Calculated properties

TaVCSi (R3m)
functional: DFT (PBE)
remark: without LO-TO splitting
highest-frequency Γ mode without LO–TO splitting: 685 1/cm